Computed values

Crystal; Space group; Case; Functional; Remark; Result
Pd3Te4; Fd-3m; S substituting for Te, 3.12% S; r²SCAN+SOC; -; density of states within about 0.4 eV of the Fermi level 0.526 states/eV per atom
BaIn2S2Se2; Cccm; neutral Se vacancy, 28-atom cell; r2SCAN meta-GGA; -; "mean outward shift of the defect site's first shell of neighbours -0.238 Å; largest shift of a host atom 0.244 Å"
trigonal Fe1 Hf6 Te2; P31m; Cl incorporated on the Te sublattice, substitution level 1/6; HSE06 hybrid DFT; doubtful: it includes the strain energy of another functional's geometry; substitution energy 1.97 eV
tetragonal Br2 Cl4 Rb2 Ti1(101) surface; I4/mmm; 11.7 Å slab; MGGAC; -; calculated smallest direct gap 2.515 eV
Ti2Ni3; Cmcm; (001) surface, 8.5 Å film; DFT (PBEsol); -; density of states within about 0.2 eV of the Fermi level 0.831 states/eV per atom
Ru4FeGa5; P4/mmm; -; r2SCAN meta-GGA; -; "density of states within about 0.2 eV of the Fermi level 0.678 states/eV per atom; spin polarisation near the Fermi level -21.84 %; largest spin moment on one atom 2.449 μB"
SnSiGe2; Pmc21; (010) surface, 7.1 Å film, hydrogen-capped; DFT (PBEsol); -; ionization energy 4.33 eV
Zr4GaPN2; P-6m2; neutral P interstitial, 32-atom cell; DFT (PBEsol); -; density of states within about 0.4 eV of the Fermi level 0.327 states/eV per atom
K2Mg2AsBi; P4mm; -; PET-OMat-S (machine-learned potential); -; "shear modulus (Hill average) 14.44 GPa; Young's modulus (Hill average) 35.51 GPa; elastic constant C11 51.01 GPa; elastic constant C12 7.21 GPa; elastic constant C13 12.42 GPa; elastic constant C33 32.78 GPa"
monoclinic Mg1 O4 Zn3(100) surface; C2/m; 11.0 Å slab; mTASK; -; ionization energy 5.45 eV
trigonal N7 Nb2 Ta3 V2; P3m1; W incorporated on the Ta sublattice (site 2 of 3), x_W = 8.33%; r2SCAN meta-GGA; -; "lattice constant a 2.894 Å; lattice constant c 19.65 Å; mean distance from the doped site to its 6 nearest neighbours 2.178 Å; change in volume per atom -0.252 %"
CuPt-ordered InGaSb2; -; -; r2SCAN meta-GGA; -; density of states within about 0.2 eV of the Fermi level 0.015 states/eV per atom